{"formula": "AuAg2Cd", "sg": "P-3m1", "xc": "DFT-PBEsol", "resistivity times mean free path, ρλ (mean over directions) [10⁻¹⁶ Ω m²]": 10.34, "resistivity times mean free path, ρλ (in the basal plane) [10⁻¹⁶ Ω m²]": 10.25, "resistivity times mean free path, ρλ (along c) [10⁻¹⁶ Ω m²]": 10.52, "Poisson's ratio (Hill average)": 0.387, "longitudinal speed of sound in a polycrystal [km/s]": 3.535, "transverse speed of sound in a polycrystal [km/s]": 1.517}